First-principles data

* Pb<sub>4</sub>Te<sub>2</sub>Br<sub>3</sub>Cl [No. 8]: DFT (LDA) highest zone-centre vibration of the computed cell 159.1 cm⁻¹
* Zr<sub>4</sub>AsP [No. 74]: DFT-PBEsol density of states within about 0.4 eV of the Fermi level 0.589 states/eV per atom, shear modulus (Hill average) 60.74 GPa, Young's modulus (Hill average) 159.2 GPa, highest zone-centre vibration of the computed cell 319.0 cm⁻¹, energy of mixing from Zr2As and Zr2P in the P4/nmm structure 6.784 meV/atom, Poisson's ratio (Hill average) 0.311
* Ta<sub>4</sub>AgPd<sub>5</sub> [No. 65]: PET-OMat-S (machine-learned potential) shear modulus (Hill average) 51.47 GPa, Young's modulus (Hill average) 140.4 GPa, Poisson's ratio (Hill average) 0.364, longitudinal speed of sound in a polycrystal 4.175 km/s, transverse speed of sound in a polycrystal 1.931 km/s, elastic Debye temperature 254.8 K
* GeSc<sub>2</sub>Te<sub>4</sub> [No. 160]: HSE12+SOC computed band gap 0.00 eV
* CaTiIr<sub>2</sub> [No. 123]: DFT-PBEsol density of states within about 0.2 eV of the Fermi level 0.392 states/eV per atom, shear modulus (Hill average) 69.74 GPa, Young's modulus (Hill average) 181.0 GPa, elastic constant C11 266.2 GPa, elastic constant C12 88.03 GPa, elastic constant C13 100.7 GPa
* Rh3Al [P63/mmc], on the lattice of Rh3In: DFT (LDA) density of states within about 0.2 eV of the Fermi level 0.890 states/eV per atom
* CsRbAu<sub>2</sub>O<sub>4</sub> [No. 38], at 2 gigapascals: hybrid DFT (HSE06) volume 21.6 Å³ per atom
* Ge2MgS2Te [P3m1]: hybrid DFT (HSE06) computed band gap 0.87 eV